crystal; system; theory; remark; electric quadrupole coupling constant C_Q of the O-17 nucleus [MHz]
amorphous InGaZnO4 (cooled at 270 K/ps); "O atom (bonded to 2 Ga and 1 Zn; 3.70 Å from the defect) at an O vacancy holding one H (charge -1; as H on metal; the missing O was bonded to 2 In and 1 Zn; nearest metals In at 1.9 Å, In at 2.0 Å, In at 2.6 Å, Ga at 3.2 Å and Ga at 3.3 Å)"; HSE06 on r2SCAN geometries; "such values missed their lab check; a learned potential made the glass; metals trap two of the electrons, and in HSE06 such forms are almost never as stable as charge +1; includes a lasting rearrangement of the glass"; 5.86